According to r²SCAN, interstitial carbon in body-centered tetragonal NbO$_2$ (space group I4$_1$/a, No. 88) (remark: this charge state isn't settled) has a distance from the C atom to its nearest neighbour, O (charge +6) of 1.46 Å, a distance from the C atom to its nearest neighbour, O (charge +4) of 1.47 Å, a distance from the C atom to its nearest neighbour, O (charge +2) of 1.45 Å and a distance from the C atom to its nearest neighbour, Nb (charge 0) of 2.11 Å.
At the PBEsol level, a 5-atom Ni cluster on bare rutile TiO2(110) (unreacted with the surface) (remark: the same calculation in r2SCAN+rVV10 missed its lab check; the program warned about an electronic state; depends on the slab's thickness) shows an energy of the heaped or upright form less the flat-lying form of -0.96 eV.
According to DD-r2SCAN, a palladium substitutional on gallium in 3C-GaP (in its lowest form at each charge) (remark: the spin is unsure; not checked against measurements) has a transition level above valence band (-1/-2) of 1.48 eV, a pressure coefficient of the transition level's height above the valence band (-1/-2) of 4 meV/GPa and a pressure coefficient of the transition level's depth below the conduction band (-1/-2) of -22 meV/GPa.
At the RPBE//rev-vdW-DF2 level, the reaction Zn(C2H5)2* → Zn(C2H5)* + C2H5* on Ru(0001) precovered with 9.8 O per nm² (1.02 nm² cell) (remark: it may split as it lands; the reactant is unbound in this method, so this means little) shows an activation barrier from the adsorbed reactant of 0.11 eV.
At the PBEsol level, α-In$_2$Se$_3$-type monolayer In$_2$SeTe$_2$ (Te-In-Se-In-Te, bottom to top) (in a form with sixfold metals and the middle anion off-centre, on the polar form's lattice) (remark: not checked against measurements; the gap closes away from the polar form, so it's sensitive to the k-mesh) shows an energy relative to the polar form of 113.42 meV per 5-atom cell.
At the r²SCAN level, GB diffusion of Ru in the Σ5 (310)[001] symmetric tilt GB of fcc Ir (remark: this method missed its lab check) shows a migration barrier of the Ru interstitial or interstitialcy (along [001]) of 0.74 eV and a migration barrier of the Ru interstitial or interstitialcy (along [1-30]) of 0.71 eV.
According to r2SCAN on r2SCAN+rVV10 geometries, an O atom (in CHO2; bonded to C, and to Sn of the surface; one of 2 alike) of reacted HCOOH (split into CHO2 (on Sn) and H (on O)) on clean rutile SnO$_2$(110) (coverage 0.78 per nm²) (remark: other products may be lower) has a Bader charge of O (ground state) of -1.21 e, a Bader charge of O (with the core hole, counting its charge) of -0.71 e and an adsorbate's gain of Bader electrons with the core hole (which overstates the charge transfer) of 0.25.
According to r²SCAN, one impact of a neutral 15 eV Ar atom on a-SiO$_2$ bearing 4.1 Si–CH$_3$ groups per nm² (incident along the normal, on a line that passes 0.98 Å from H 1.2 Å above the top and 1.54 Å from H 1.4 Å above the top, slab at 0 K, at the moment of the greatest force on the projectile) (remark: not checked against measurements; one trajectory, not a mean; a learned potential made the glass) has a potential energy (relative to the slab at rest and the projectile far away) of 5.44 eV.
According to r²SCAN, sulfur substituted on an Si site at the coincidence interface of tetragonal MoSi$_2$(110) with titanium(0001) (one solute atom per 0.71 nm², matched at 4:9 surface cells, rotated by 0.1°, Ti strained by 2.8% and 2.5%) (remark: not checked against measurements; an idealized interface, with no sites tried inside the Ti; a lower structure may exist; a lower, rearranged form isn't counted; the conductor would break within itself first) has a free-surface segregation energy from a substitutional site in bulk MoSi2 (negative if bound) (solute on the MoSi2 fracture surface) of -2.47 eV.
At the rev-vdW-DF2 level, the band of the Si-Cl stretch of Cl bonded to Si (mixed with the motion of the slab's own bonds; one mode per cell) at the reacting site after the step BCl3(g) → BCl2* + Cl* (at two bonded surface atoms (bare Si and bare Si)) on otherwise H-saturated Si(110) surface (1.3 nm² cell) (remark: the product may have lower forms) shows a harmonic wavenumber of 490 cm-1.
According to HSE06, O-deficient site (V_O) with added S close to the a-HfO$_2$/a-InGa$_3$Zn$_2$O$_8$ interface (0.2 Å into the amorphous HfO2 from interface 1) (remark: one site in one model; the passivant doesn't stay bonded at the defect; this method missed its lab check) has an isotropic S-33 hyperfine coupling of the atom with the most spin (charge state +5) of 19.5 MHz.
According to HSE06 on r2SCAN geometries, a Ga atom (with a share of the trapped electrons; neighbours O at 1.89, 1.95 and 2.01 Å; nearest metal In at 2.78 Å; 1.53 Å from the defect) at an O vacancy (charge 0; the missing O was bonded to 3 Ga; nearest metals Ga at 1.5 Å, In at 2.2 Å, Ga at 2.8 Å, Ga at 2.9 Å and Ga at 3.4 Å) in In-Ga-O in the amorphous phase (In:Ga at. ratio 1:2) (remark: such values missed their lab check; a learned potential made the glass) has a quadrupole coupling C_Q of ⁷¹Ga of 24.3 MHz and a field-gradient asymmetry η of 0.58.
According to DD-r2SCAN, a silicon substitutional on yttrium in C-type Y$_2$O$_3$ (on the Y site with 6 O neighbours at a mean 2.28 Å, net spin 1 μB at charge +2 and 0 μB at charge +1) (remark: the host also self-traps holes; from an extrapolated curve; such barriers missed their lab check, and real ones can be far lower) has a classical capture barrier from the configuration-coordinate curves (hole capture at charge +1) of 0.00 eV.
According to r²SCAN, the W_Al + O_i defect complex in tetragonal CuAl$_2$ (space group I4/mcm, No. 140) (θ phase structure, 96-site supercell) (remark: not checked against measurements; the interaction reaches far, so further shells and periodic images may matter) has a binding energy (of the most stable configuration found, positive if they attract) of 0.212 eV.
At the ωB97X-D3(BJ) level, the transition state of the gas-phase protolysis MoH2Cp2 + H2O2 → MoH(OOH)Cp2 + H2 (singlet path) shows a Mo-H distance (breaking bond) of 2.36 Å, a Mo-H Mayer bond order (breaking bond) of 0.32, a H-O distance (breaking bond) of 1.43 Å, a H-O Mayer bond order (breaking bond) of 0.19, a Mo-O distance (forming bond) of 2.66 Å and a Mo-O Mayer bond order (forming bond) of 0.33.
According to DD-PBE0 on HSE06 geometries, Hf on Al's site next to Ti on Al's site in wurtzite AlN (space group P63mc) (charge 0, spin 1, about C1 symmetry, nucleus: Al with 4 N at 1.87 to 1.90 Å, 5.32 Å from the atom with the most spin) has a quadrupole coupling eQVzz/h of ²⁷Al of -2.98 MHz and a net spin on the atom (in its Voronoi cell) of 0.005 electrons.
According to LAK on r2SCAN geometries, an In atom (bonded to 5 O; to 6 O without the defect; 2.35 Å from the defect) at an O vacancy with one H 3.6 Å away (charge -1; as H on metal; the missing O was bonded to 1 In and 3 Zn; the metals nearest to the vacant site are In at 2.0 Å, Zn at 2.1 Å, In at 2.4 Å, In at 2.6 Å and Zn at 3.1 Å) in In-Zn-O in the amorphous phase (In:Zn at. ratio 1:1) (remark: such values missed their lab check, which had only other elements; a learned potential made the glass; it may ionize in a larger cell; metals trap two of the electrons, and in HSE06 such forms are almost never as stable as charge +1) has a quadrupole coupling C_Q of ¹¹⁵In of 217 MHz.
At the RPBE//r2SCAN+rVV10 level, the reaction 1/2 O2(g) → O(surface) on Ge(110), with one H on each top Ge atom, after adsorbing 4.4 O per nm² (1.36 nm² cell) (remark: r2SCAN+rVV10 missed its lab check on metals) shows a mean reaction energy (from zero up to this coverage) of -2.41 eV and a mean reaction energy (from 1.5 per nm² up to this coverage) of -2.44 eV.
At the r2SCAN-D4//ωB97X-D3(BJ) level, the gas-phase ligand exchange Ir(hfac)(CO)2 + BH3 → IrH(CO)2 + BH2OC(CF3)(CHC(CF3)(O)) (hfac: hexafluoroacetylacetonate) (remark: not checked against measurements) shows a transition-state enthalpy at 298 K (relative to the separated reactants, singlet path, step 1 of 2) of -0.6 kJ/mol.
At the r²SCAN level, a Zn atom (neighbours O at 1.95, 1.95 and 2.05 Å; H at 1.75 Å; nearest metal Zn at 2.86 Å; 1.75 Å from the defect) at interstitial H (charge -1; as H on metal; nearest metals Zn at 1.7 Å, Zn at 1.8 Å, Zn at 1.9 Å, Zn at 2.6 Å and Zn at 3.3 Å) in amorphous Ga-Zn oxide (Ga:Zn = 1:2) (remark: such values missed their lab check; a learned potential made the glass; usually not the lowest form at this charge) shows a quadrupole coupling C_Q of ⁶⁷Zn of -21.5 MHz and a field-gradient asymmetry η of 0.11.
According to G0W0@ωB97X-D3(BJ)//ωB97X-D3(BJ), gaseous AsCl2(NiPr2) (name: dichloro(diisopropylamino)arsine) has a binding energy of occupied level 19 (counted from the highest, with levels of like energy grouped) of 17.8 eV and a binding energy of occupied level 20 (counted from the highest, with levels of like energy grouped) of 20.0 eV.
According to r²SCAN, a gallium substitutional on magnesium adjacent to interstitial hydrogen in rock-salt MgO (in its lowest form at each charge) (remark: not checked against measurements) has a lowest principal value of the elastic dipole (positive if it expands the crystal) (charge -2, Fermi level at the valence band top) of 26.5 eV, a middle principal value of the elastic dipole (positive if it expands the crystal) (charge -2, Fermi level at the valence band top) of 26.8 eV and a highest principal value of the elastic dipole (positive if it expands the crystal) (charge -2, Fermi level at the valence band top) of 26.8 eV.
At the LC-ωPBE-D3(BJ)/SMD//B3LYP-D4 level, the reaction in water in which H$_2$O$_2$, acting with HCl, oxidizes the Si–Ge bond of Si(GeH$_3$)$_3$-GeH$_3$ (a molecular model of SiGe) (3 further explicit waters, etchant at 1 mol/L, its parts already together, one-step oxidation) (remark: this method missed its lab check; ωB97M-V's barriers for Ge and SiGe are far above those from measured etch rates) shows a Gibbs energy barrier at 25 °C (largest rise from the reactants or any minimum reached first) of 178.8 kJ/mol and a log10 of the Eyring rate per bond in s⁻¹ (25 °C, 1 mol/L of preassociated etchant) of -18.5.
According to HSE06 on r2SCAN geometries, W on Si's site at the Si core of the Lomer edge dislocation in SiC (space group F-43m) (Burgers vector 1/2⟨110⟩, line along ⟨110⟩, glide plane (001), core structure: 5/7 ring, one defect per 12.3 Å of line) (remark: not checked against measurements; the crystal between the cell's cores is strongly sheared) has a most stable charge state (at the core, Fermi level at mid-gap) of 2 e, a most stable charge state (in the bulk, Fermi level at mid-gap) of 1 e, a transition level above the bulk valence band (+2/+1, at the core) of 1.13 eV, a transition level above the bulk valence band (+1/0, at the core) of 1.59 eV, a transition level above the bulk valence band (+2/+1, in the bulk) of 1.10 eV and a transition level above the bulk valence band (+1/0, in the bulk) of 1.76 eV.
At the r²SCAN level, a Ga atom (bonded to 5 O; 3.73 Å from the defect) at an O vacancy holding two H (charge 0; as two H on metals; the missing O was bonded to 3 In and 1 Ga; nearest metals Ga at 2.1 Å, In at 2.2 Å, In at 2.2 Å, In at 2.3 Å and In at 3.6 Å) in amorphous In-Ga oxide (In:Ga = 3:1) (remark: such values missed their lab check; a learned potential made the glass) shows a quadrupole coupling C_Q of ⁷¹Ga of -13.3 MHz and a field-gradient asymmetry η of 0.89.
According to r2SCAN+rVV10, a C atom (bonded to 3 H and N; one of 8 alike) of intact adsorbed Hf(NMe2)4 on bare (001) surface of monoclinic HfO$_2$ (coverage 0.95 per nm²) (remark: the surface is metastable, as it has a lower form; partly dissociated, with a bond stretched by over 18%; includes a rearrangement of the slab) has a shortest bond length C-H of 1.09 Å, a longest bond length C-H of 1.10 Å, a bond length C-N of 1.47 Å and a height above the adsorbate-free surface's top heavy atom of 1.9 Å.
At the r2SCAN+rVV10 level, polar o-ZrO$_2$ co-doped on the cation sublattice with La (6.25%) and Nb (6.25%) ((001) film at 0% biaxial strain, one quasi-random Zr28La2Nb2O64 cell, uniform polarization reversal with the polar and spacer layers swapping roles) (remark: not checked against measurements) shows a switching barrier of 23.4 meV per formula unit, an energy of the reversed state relative to the start, with the dopants left in place of -3.3 meV per formula unit and a spontaneous polarization (half the charge switched along c) of 51.2 μC/cm².
According to PBEsol, interstitial chlorine in cubic BAs (charge +1) (remark: from a small supercell, whose images affect the defect strongly; rough, as an atom is too loosely held to be harmonic) has an on-site force constant of Cl (softest direction) of 2.4 eV/Å², an on-site force constant of Cl (intermediate direction) of 13.5 eV/Å² and an on-site force constant of Cl (stiffest direction) of 37.2 eV/Å².
According to TASK, interstitial H near the a-Al$_2$O$_3$/a-SiO$_2$ interface (2.6 Å into the amorphous Al2O3 from interface 1, bonded to 1 O at charge +1, bonded to 2 Al at charge -1) (remark: one site in one model; a metastable level in HSE06; includes a wider rearrangement of the stack; the H stays a proton, with its electrons on the stack's own atoms; the same calculation in HSE06 missed its lab check) has a transition level above valence band of amorphous Al2O3 (+1/0) of 4.71 eV.
According to r²SCAN, hafnium at the Σ17 (410)[001] symmetric tilt boundary in face-centered cubic copper (one solute atom per 0.79 nm²) (remark: not checked against measurements) has a free-surface segregation energy from a substitutional site in bulk Cu (negative if bound) (solute left where the cleavage finds it) of -0.18 eV.
According to HSE06, an iridium substitutional on gallium in wurtzite GaN (charge +1, spin 1/2, about Cs symmetry, nucleus: Ir with 4 N at 1.97 to 2.00 Å, part of the defect and with the most spin) (remark: transition-metal guests' couplings missed their lab check; the orbital term is left out, and may be large; the isotropic part lacks core polarization; in a test radical the isotropic part was over 25% off the all-electron value) has an axial ¹⁹³Ir hyperfine coupling b (A∥ = a + 2b) of 24.6 MHz.
At the HSE06 level, interstitial palladium in trigonal LiNbO$_3$ (remark: a lower state may be missing; a charge may not be stable; the guest may have taken a host atom's site; this method missed its lab check on levels) shows an emission width at 300 K (electron capture at charge +3) of 0.78 eV.